Computed values

* (110)-oriented rocksalt indium nitride surface, 6.6 Å thick: revPBE density of states within about 0.2 eV of the Fermi level 0.180 states/eV per atom
* Co3Pd4 (space group C2/m), (100) surface, 10.5 Å film: PBEsol (remark: doubtful: it includes the strain energy of another functional's geometry) surface energy 2.1 J/m2
* (010)-oriented VTiSi4 surface (space group Amm2, No. 38), 5.2 Å thick: PBE theoretical band gap 0.0 eV
* (11-20)-oriented scandium aluminate surface (space group R3c, No. 161), 10.2 Å thick: PBE mean distance to the nearest neighbour 1.900 Å, distance between the film's outermost nuclei 9.303 Å, shortest distance between two atoms 1.811 Å
* Ba2SrTi3O9 (space group P-3m1): PBEsol hole mass (harmonic mean over directions) 1.150 m_e
* (110)-oriented body-centered cubic radium surface, 17.9 Å thick: LDA work function 2.5 eV
* t-selenium, point defect H_i^0, 27-atom supercell, elemental reference states: PBE+D3(BJ) formation energy 1.0 eV
* (11-20)-oriented bismuth antimonide surface (space group R3m, No. 160), 4.5 Å thick: PBE0@PBE (remark: doubtful: the step to a band edge, which was taken from another method's bands, may not hold here) electron affinity 3.9 eV
* MoWSe2Te2 (space group P-6m2, No. 187), point defect P_Se, 1 out of 8: PBE+D3(BJ) theoretical widest gap near the Fermi level 0.210 eV, theoretical gap between filled and empty levels 0.000 eV
* B2 PdMn: PBE lattice constant a 3.107 Å [expt.: a = 3.16 Å (β, CsCl type, approximate)]
* YSc2InN4 (space group I-4m2), (100) surface, 4.6 Å film: PBEsol mean distance to the nearest neighbour 2.166 Å, distance between the film's outermost nuclei 2.684 Å, shortest distance between two atoms 2.084 Å
* HfSSe (space group Cm, No. 8), 2D slab, 1L: r2SCAN+D3(BJ) ionization potential 6.2 eV
* lautite (CuAsS) (space group Pnma), (100) surface, 16.9 Å film: r²SCAN electron affinity 4.2 eV
* VTeSe (space group P3m1, No. 156), 2D slab, 1L: LDA (remark: doubtful) density of states within about 0.2 eV of the Fermi level 0.704 states/eV per atom, spin polarisation near the Fermi level -4.73 %
* Ni2Fe3 (space group Fmmm, No. 69): PBEsol lattice constant a 3.044 Å, lattice constant b 3.758 Å, lattice constant c 18.91 Å, density 8.751 g/cm³, mean distance to the nearest neighbour 2.400 Å, shortest distance between two atoms 2.393 Å
* (100)-oriented ScYN2 surface (space group P4/nmm, No. 129), 10.1 Å thick: vdW-DF-cx (remark: doubtful: it includes the strain energy of another functional's geometry) surface energy 2.5 J/m2